Simulation summary

ZnMo2O7 (#4) / r2SCAN shifted to the HSE06 gap / refractive index at 589 nm (at 49° from c): 2.01 / refractive index at 589 nm (along b): 2.09 / refractive index at 589 nm (at 30° from a): 2.11